Q: What does PET-OMAD-S (machine-learned potential) give for BaCuP (P6₃/mmc, No. 194)?
A: The E_form is -0.8 eV atom⁻¹.

Task: estimate the rSCAN result for TaAl (Cmmm, No. 65) (remark: doubtful: it includes the strain energy of another functional's geometry).
Answer: E_form -0.3 eV atom⁻¹
In experiments on TaAl (phase not stated), the formation enthalpy is -19.2 kcal/mol (298 K).

Task: estimate the PET-OMat-S (machine-learned potential) result for Ti₂NiPd (P4mm, No. 99).
Answer: E_form -0.4 eV atom⁻¹

Task: estimate the HSE06 result for Hg₄Se₃S (Amm2, No. 38).
Answer: E_form -0.2 eV atom⁻¹

Q: What does r²SCAN give for Mg₂LaTaO₆ (P2₁/c, No. 14)?
A: The E_form is -3.1 eV atom⁻¹.

Q: What does r2SCAN+SOC give for V₃MoSi₂ (Cmmm, No. 65) (remark: doubtful: it includes the strain energy of another functional's geometry)?
A: The E_form is -0.4 eV atom⁻¹.

Q: What does PET-MAD-S 1.6 (machine-learned potential) give for AuCuHgSiS₄ (I4̄, No. 82)?
A: The E_form is -0.4 eV atom⁻¹.

Task: estimate the WC result for Ca₃PCl₃ (Cmmm, No. 65).
Answer: E_form -2.2 eV atom⁻¹

Task: estimate the HSE06 result for InAlB₂Sb₄ (Pmm2, No. 25).
Answer: E_form 0.3 eV atom⁻¹

Task: estimate the r²SCAN result for Cd₅S₄Te (P3m1, No. 156).
Answer: E_form -0.7 eV atom⁻¹

Q: What does PBEsol give for LiHg2TlSe3S (Cm)?
A: The E_form is -0.4 eV atom⁻¹.

Task: estimate the revTPSS result for PtNi5 (P-6m2) (remark: doubtful: it includes the strain energy of another functional's geometry).
Answer: E_form 0.1 eV atom⁻¹

Q: What does AM05 give for ZrTiZnN (P2/m, No. 10) (remark: doubtful: it includes the strain energy of another functional's geometry)?
A: The E_form is -1.1 eV atom⁻¹.

Q: What does r²SCAN give for Nb₄CN (C2/m, No. 12)?
A: The E_form is -0.8 eV atom⁻¹.

Q: What does r²SCAN give for Sn₂GeSTe₂ (P3m1, No. 156)?
A: The E_form is -0.2 eV atom⁻¹.

Task: estimate the TM result for TaPt (Cmcm).
Answer: E_form -0.5 eV atom⁻¹